First-principles data

With rev-vdW-DF2, we obtain for SiCl4 adsorbed on Si-terminated TaSi2(10-12) precovered with 7.9 Cl per nm² (1.53 nm² surface supercell) (remark: the surface itself rearranges; the layer rearranges into a lower form than its reference; may include a further rebuilding of the surface) a longest Cl-Si bond length within the adsorbate of 2.04 Å.